{"formula": "cubic SrLaAl4", "sg": "F-43m", "xc": "DFT-r2SCAN", "Bader volume averaged over Sr sites [Å^3]": 18.8, "Bader volume averaged over La sites [Å^3]": 24.7, "Bader volume averaged over Al sites [Å^3]": 23.4}
{"formula": "monoclinic MgV3I8", "sg": "C2/m", "xc": "r2SCAN+U+rVV10 shifted to the HSE06 gap", "refractive index extrapolated to infinite wavelength": 2.10, "optical dielectric constant": 4.42, "n at 589 nm": 2.17, "zero-frequency electronic birefringence Δn(0)": 0.065, "Δn(589 nm)": 0.077, "Abbe number (νd)": 23}
{"formula": "monoclinic BaAg2NiF6", "sg": "P21/c", "xc": "r2SCAN+U", "VBM offset between the two spin channels [eV]": 0.03, "CBM offset between the two spin channels [eV]": 0.02}
{"formula": "hexagonal Pu3Br3Cl5", "sg": "P-62m", "xc": "r2SCAN+rVV10", "hull distance [meV per atom]": 93, "cohesive energy per atom [eV/atom]": 4.22, "crystallographic density Dx [g cm⁻³]": 5.06, "formation energy per atom including spin-orbit coupling [eV/atom]": -2.146}
{"formula": "Y2NiSn", "sg": "P21/m", "case": "119Sn Mössbauer spectrum", "xc": "DFT-r2SCAN", "Sn isomer shift δ (vs. CaSnO3 or SnO2) [mm/s]": 1.79, "ΔEQ(Sn) [mm/s]": 0.49, "tin electric field gradient (Vzz) [×10²¹ V/m²]": -5.83, "tin electric field gradient (EFG) asymmetry parameter": 0.29}
{"formula": "rhombohedral CdAlSbSe", "sg": "R3m", "xc": "r2SCAN+rVV10 shifted to the HSE06 gap", "refractive index extrapolated to infinite wavelength": 2.80, "optical dielectric constant": 7.85, "n at 589 nm": 3.13, "zero-frequency electronic birefringence Δn(0)": 0.011, "Δn(589 nm)": 0.101, "E_onset (direct absorption, α = 1/μm) [eV]": 1.83}
{"formula": "orthorhombic FeSb2", "sg": "Pnnm", "xc": "DFT-r2SCAN", "number of electrons in occupied 3d states per Fe atom": 6.9, "DOS-weighted average of E − EF over occupied Fe 3d states [eV]": -2.07, "number of electrons in occupied 5s states per Sb atom": 1.7, "DOS-weighted average of E − EF over occupied Sb 5s states [eV]": -9.37, "number of electrons in occupied 5p states per Sb atom": 3.4, "DOS-weighted average of E − EF over occupied Sb 5p states [eV]": -3.15}
{"formula": "monoclinic La4Sb2N2Se", "sg": "C2/m", "xc": "r2SCAN+rVV10", "orbital-resolved DOS at EF for La 5d (eV⁻¹ per La atom)": 0.14, "orbital-resolved DOS at EF for La 4f (eV⁻¹ per La atom)": 0.024, "orbital-resolved DOS at EF for Sb 5s (eV⁻¹ per Sb atom)": 0.006, "orbital-resolved DOS at EF for Sb 5p (eV⁻¹ per Sb atom)": 0.27, "orbital-resolved DOS at EF for N 2p (eV⁻¹ per N atom)": 0.037, "orbital-resolved DOS at EF for Se 4p (eV⁻¹ per Se atom)": 0.007}